Computed values

According to HSE06 on r2SCAN geometries, a Zn atom (bonded to 4 O; 2.69 Å from the defect) at interstitial H (charge -1; as a hydroxyl; nearest metals Zn at 2.4 Å, Zn at 2.6 Å, Zn at 2.7 Å, Zn at 2.7 Å and Zn at 2.7 Å) in amorphous Ga-Zn-O with Ga:Zn = 1:5 (remark: such values missed their lab check; a learned potential made the glass; metals trap two of the electrons, and in HSE06 such forms are almost never as stable as charge +1; includes a lasting rearrangement of the glass; the sign means little, as η is near 1) has a ⁶⁷Zn quadrupolar coupling constant C_Q of 30.8 MHz. According to LAK on r2SCAN geometries, a Zn atom (with a share of the trapped electrons; neighbours O at 1.92, 2.05 and 2.29 Å; nearest metal Ga at 2.33 Å; 4.18 Å from the defect) at interstitial H (charge -1; as a hydroxyl; nearest metals Zn at 2.4 Å, Zn at 2.4 Å, Zn at 2.5 Å, Zn at 2.6 Å and Ga at 2.7 Å) in amorphous Ga-Zn-O with Ga:Zn = 1:1 (remark: such values missed their lab check; a learned potential made the glass; metals trap two of the electrons; includes a lasting rearrangement of the glass) has a ⁶⁷Zn quadrupolar coupling constant C_Q of -30.0 MHz and an asymmetry parameter η of the electric field gradient tensor of 0.79. At the HSE06 on r2SCAN geometries level, a Zn atom (bonded to 4 O; 3.97 Å from the defect) at an O vacancy with one H 2.6 Å away (charge -1; as H on metal; the missing O was bonded to 2 In and 1 Zn; the metals nearest to the vacant site are Zn at 1.7 Å, In at 1.7 Å, In at 1.9 Å, In at 3.2 Å and Zn at 3.7 Å) in amorphous In-Zn oxide (In:Zn = 1:2) (remark: such values missed their lab check; a learned potential made the glass; metals trap two of the electrons, and in HSE06 such forms are almost never as stable as charge +1) shows a ⁶⁷Zn quadrupolar coupling constant C_Q of 17.0 MHz. At the LAK on r2SCAN geometries level, a Zn atom (with a share of the trapped electrons; neighbours O at 1.99, 2.01 and 2.11 Å; nearest metal Zn at 2.53 Å; 1.3 Å from the defect) at an O vacancy (charge 0; the missing O was bonded to 1 Ga and 2 Zn; nearest metals Zn at 1.3 Å, Ga at 1.6 Å, Zn at 1.7 Å, Zn at 3.4 Å and Ga at 3.5 Å) in amorphous Ga-Zn-O with Ga:Zn = 1:2 (remark: such values missed their lab check; a learned potential made the glass) shows a ⁶⁷Zn quadrupolar coupling constant C_Q of -17.6 MHz and an asymmetry parameter η of the electric field gradient tensor of 0.41. At the DFT (r2SCAN) level, a Zn atom (with a share of the trapped electrons; neighbours O at 1.95, 1.95 and 2.03 Å; nearest metal Zn at 2.69 Å; 2.57 Å from the defect) at interstitial H (charge -1; as a hydroxyl; nearest metals Zn at 2.4 Å, Zn at 2.6 Å, Zn at 2.7 Å, Zn at 2.9 Å and Zn at 3.0 Å) in amorphous In-Zn oxide (In:Zn = 1:5) (remark: such values missed their lab check; a learned potential made the glass; it may ionize in a larger cell; metals trap two of the electrons, and in HSE06 such forms are almost never as stable as charge +1) shows a ⁶⁷Zn quadrupolar coupling constant C_Q of 23.1 MHz and an asymmetry parameter η of the electric field gradient tensor of 0.78.